First-principles data

Formula & System & Theory & Remark & Result \\
\hline
molybdenum substituting for aluminum near the interface of amorphous Al$_2$O$_3$ on amorphous InGaZnO$_4$ & 0.6 Å into the amorphous Al2O3 from interface 2, at a site bonded to 4 O & HSE06 hybrid DFT & one site in one model; includes a wider rearrangement of the stack; not converged with the cell's size; an unsure charge correction; this method missed its lab check & trap energy E$_T$ − E$_V$ for the +3/+2 transition, with respect to the a-InGaZnO$_4$ valence band 2.57 eV; trap depth below the conduction band of amorphous InGaZnO$_4$, +3/+2 transition 0.06 eV; trap energy E$_T$ − E$_V$ for the +3/+2 transition, with respect to the a-Al$_2$O$_3$ valence band 2.42 eV; trap depth below the conduction band of amorphous Al$_2$O$_3$, +3/+2 transition 3.02 eV \\
an O vacancy with added N near the interface of amorphous SiO2 on amorphous InGaZnO4 & 6.3 Å into the amorphous InGaZnO4 from interface 2 & TASK & one site in one model; the glass itself may hold the carrier; includes a wider rearrangement of the stack; an unsure charge correction; its depth differs with its charge; the same calculation in HSE06 missed its lab check & trap energy E$_T$ − E$_V$ for the +5/+4 transition, with respect to the a-InGaZnO$_4$ valence band 0.78 eV; trap energy E$_T$ − E$_V$ for the +4/+3 transition, with respect to the a-InGaZnO$_4$ valence band 0.70 eV \\
missing O atom with H added, near the boundary of amorphous HfO$_2$ on amorphous InGaZnO$_4$ & 6.3 Å into the amorphous InGaZnO4 from interface 1 & HISS & one site in one model; the glass itself may hold the carrier; the passivant doesn't stay bonded at the defect; includes a wider rearrangement of the stack; its depth differs with its charge; the same calculation in HSE06 missed its lab check & trap energy E$_T$ − E$_V$ for the +3/+1 transition, with respect to the a-InGaZnO$_4$ valence band 2.87 eV \\